SevenNet-l3i5 (machine-learned potential) predicts that Ta3NbCo4P4 (space group Pm, no. 6) has a shear sound speed (polycrystalline) of 2.704 km/s and an elastic Debye temperature θD of 387.1 K.

HSE predicts that the (101) surface of RhCu4Zn5 (space group P4/mmm) (8.7 Å film) has a workfunction of 4.2 eV.

GGA-PBEsol predicts that a neutral Ni-on-Ru antisite (next to 1 Ni, 5 Ru and 7 Ta) in Ta5Ru6Ni (space group Immm) (24-atom cell) has a near-Fermi-level density of states (DOS, window half-width ≈ 0.4 eV) of 0.682 states/eV per atom.

HSE06+D3 gives Ge6As4SbP (space group Cm) a calculated Eg of 0.9 eV.

HISS gives RhPt5In2 (space group Pbam, no. 55) a near-Fermi-level density of states (DOS, window half-width ≈ 0.4 eV) of 0.549 states/eV per atom.

HSE predicts that Zr3AuC(110) (space group Cmcm, no. 63) (9.7 Å film) has a workfunction of 3.1 eV.

DFT-LDA predicts that Sr2IrGa2(010) (space group C2/m, no. 12) (8.7 Å film) has a calculated Eg of 0.0 eV.

SOGGA11 predicts that the neutral point defect V_Zn in La2MnZnN (space group P4/mmm, no. 123) (30-atom cell, from the pure elements) (remark: doubtful: it includes the strain energy of another functional's geometry) has an E_f of 1.2 eV.

r²SCAN predicts that the neutral point defect V_Ge in Ti3Ir2Ge3 (space group P-62m, no. 189) (24-atom cell, from the pure elements) has an E_f of 2.2 eV.

PBE0 predicts that ZrVO4 (space group C2/m, no. 12) has a calculated widest gap in the density of states around EF of 3.827 eV, a calculated energy separation between the highest filled and lowest empty states of 3.827 eV and a largest single-site spin moment (m_max) of 0.791 μ_B.

r²SCAN gives ZrCoGe(010) (space group Pnma, no. 62) (3.9 Å film) a near-Fermi-level density of states (DOS, window half-width ≈ 0.2 eV) of 0.922 states/eV per atom.

r2SCAN+D3(BJ) gives LiCdBO3(110) (space group P-1, no. 2) (13.1 Å film) (remark: doubtful: it includes the strain energy of another functional's geometry) a surface energy per unit area of 1.2 J m⁻².

TM gives Sc3IrRh2Sn3(10-10) (space group P-62m, no. 189) (6.4 Å film) a workfunction of 4.0 eV.

r2SCAN+D3(BJ) predicts that a neutral Pt-on-Mg antisite in Mg3Y3PtSi2 (space group P-62m) (27-atom cell) has a near-Fermi-level density of states (DOS, window half-width ≈ 0.4 eV) of 0.399 states/eV per atom.

MACE-MPA-0 (machine-learned potential) gives the point defect Au_Pd in Pt5Pd3 (space group R-3m, no. 166) (1 in 12) a substitution energy E_sub of 0.2 eV.

AM05 gives AuCu5Sn5Bi (space group P1, no. 1) a near-Fermi-level density of states (DOS, window half-width ≈ 0.4 eV) of 0.371 states/eV per atom.